First-principles data

formula & symmetry & case & functional & remark & surface energy γ [J/m2] \\
\hline
Co3Mn4Ni (100) surface & I4/mmm, no. 139 & t_film = 8.0 Å & HSE12 & doubtful: it includes the strain energy of another functional's geometry & 1.2 \\
ClHORb2 (010) surface & P2_1/m, no. 11 & t_film = 4.4 Å & SevenNet-l3i5 (machine-learned potential) & - & 0.2 \\